First-principles data

At the MACE-MPA-0 (machine-learned potential) level, PdCuTi4 (P4/mmm) shows a bulk elastic modulus of 89 GPa.